Calculated properties

When the etch step (*O)3Si(CH3) + HF(g) + H2O(g) → (*O)3SiF + CH4(g) + H2O(g) (HF replacing CH3, with H2O as the proton's relay) on a-SiO2 surface at a coverage of 4.1 Si-CH3 nm⁻² (at the silicon atom originally bound to oxygen at 1.61, 1.64 and 1.66 Å and to carbon at 1.84 Å, with the 1.84 Å bond being cleaved, 1.45 nm² slab model) is calculated with r2SCAN+rVV10 (remark: one patch of a glass that a learned potential made; one site of one small amorphous model; charges from the smooth valence density), the q_Bader(reacting Si) at the TS is 3.17 e, the q_Bader(reacting C) at the TS is -0.67 e, the q_Bader(reacting F) at the TS is -0.85 e and the q_Bader(reacting O) at the TS is -1.30 e.